Simulation summary

* (110) Mg₃Sr₄ surface [I4/mmm, #139]: r2SCAN surface energy 0.43 J/m²